Au3Sb (#139) by r2SCAN+rVV10 → ΔHf 0.1 eV/atom